Calculations on a neutral Sr vacancy defect (9-fold site) in Hg1 P2 Sr2 (Cmc21, #36) (30-atom supercell, elemental reference states) with BEEF-vdW (remark: doubtful: it includes the strain energy of another functional's geometry) yield a defect formation energy of 4.08 eV. With LAK, we obtain for a neutral Zr-on-Sb antisite (next to 3 Ti and 3 Zr) in ZrTi3Sb2P2 (P3m1) (32-atom cell, from the pure elements) (remark: doubtful: it includes the strain energy of another functional's geometry) a defect formation energy of 3.60 eV.